Calculated properties

HSE06 with spin-orbit coupling run on orthorhombic zinc germanium nitride, with r2SCAN cell and atomic positions finished: calculated lowest direct bandgap = 3.25 eV; vs expt.: band gap = 3.3 eV (orthorhombic)